First-principles data

C15 TiCo2 in Fd-3m
functional: LDA
remark: doubtful: the result may owe much to the strain of another method's geometry
density of states within about 0.4 eV of the Fermi level: 1.531 states/eV per atom